Calculated properties

Compound & Symmetry & Case & Theory & Remark & Result \\
\hline
K$_2$SiH$_3$Br & R3m & - & GGA-PBE & - & formation energy -0.6 eV/atom \\
ZrO2: monoclinic ZrO2 with 3 C and 1 H added, and 2 O removed, in charge state +1, structure 01695b & - & - & PBEsol & - & energy from the start -4.69 eV \\
AcAlN2 & P3121 & (10-11) surface & r²SCAN+rVV10 & may be polar & surface energy 2.0 J/m2 \\
Rh$_2$Th$_3$B$_2$C$_3$ & I4/mmm & (112) surface & r²SCAN & - & work function 3.2 eV \\